- NiHgF3 [Pm-3m], spins alternating (111) planes: hybrid DFT (HSE06) largest spin moment on one atom 1.763 μB
- CoO [I-4m2], +2.4% shear strain between [110] and [001]: PBEsol+U largest spin moment on one atom 2.548 μB [measured: unstrained CoO (NaCl type): ordered moment 3.8 μB (for Co, low temperature, type 2 structure, moment 11.5 deg from [001], neutron diffraction)]
- LiMnPO4 [P-42_1m, tetragonal]: DFT-PBEsol (remark: not the ground state) largest spin moment on one atom 4.446 μB, energy relative to the I-4 order 35.83 meV/atom [measured: LiMnPO4 (olivine, Pnma): ordered moment 5.2 μB (for Mn, neutron diffraction)]
- cubic perovskite BaRuO3 [Pm-3m, cubic]: HSEsol largest spin moment on one atom 1.102 μB
- Fe3V2O8 [Cmce, orthorhombic]: DFT (r2SCAN) largest spin moment on one atom 3.710 μB
- V3NiP2 [Pm, monoclinic]: DFT-PBE largest spin moment on one atom 0.000 μB
- AuInCr4S8 [F-43m, cubic], spins ferromagnetic: hybrid DFT (HSE06) largest spin moment on one atom 2.799 μB
- alabandite (MnS), at 3 GPa: HSEsol (remark: not the ground state) largest spin moment on one atom 4.496 μB [measured: MnS (α, Fm-3m) at ambient pressure: ordered moment 5 μB (for Mn, 4.2 K)]